rev-vdW-DF2 predicts that Ir(CH₃C(O)CC(CH₃)O)(C₂H₄)₂* → Ir(C₂H₄)₂* + CH₃C(O)CC(CH₃)O* on Ir(211) (remark: this method missed its lab check) has an activation barrier from the adsorbed reactant of 0.28 eV.

rev-vdW-DF2 gives the elementary step RuH(PF₂)(PF₃)₂* + * → Ru(PF₂)(PF₃)₂* + H* on Ru(0001) (remark: this method missed its lab check) an activation barrier from the adsorbed reactant of 0.24 eV.

r²SCAN+rVV10//rev-vdW-DF2 predicts that the reaction Mo(CH2CHCH2)3(CH2CHCH)* → Mo(CH2CHCH2)3* + CH2CHCH* on Mo(110) (remark: the same calculation in rev-vdW-DF2 missed its lab check; the barrier may be far too high, as the path may not begin at the reactant's lowest pose; only an estimate, as no saddle converged) has an activation barrier from the adsorbed reactant of 1.68 eV.

optB88-vdW//rev-vdW-DF2 predicts that the splitting of surface-bound Mo(NH₃)(CO) into surface-bound Mo(NH₂)(CO) and one hydrogen adatom on the (001) face of beta-Mo₂N terminated by molybdenum and nitrogen (remark: the same calculation in rev-vdW-DF2 missed its lab check) has an activation barrier from the adsorbed reactant of 1.04 eV.

rev-vdW-DF2 gives the reaction AlCl3* → AlCl2* + Cl* on Rh(111) (remark: this method missed its lab check) an activation barrier from the adsorbed reactant of 0.09 eV and an energy of the transition state relative to the gas-phase reactant of -2.03 eV.

rev-vdW-DF2 gives the dissociation of adsorbed SiCl₃N(CH₃)₂ into adsorbed N(CH₃)₂ and SiCl₃ on the Si-terminated (112) surface of tetragonal MoSi₂ (remark: this method missed its lab check; a lower path, on which other bonds change too, may exist; only an estimate, as no saddle converged) an activation barrier from the adsorbed reactant of 1.03 eV and an energy of the transition state relative to the gas-phase reactant of 0.07 eV.